Ag6Au3In2 [C2/m, #12] | r2SCAN | real relative permittivity (n² − k²) at 633 nm -16 | Im(ε) at 633 nm 6.6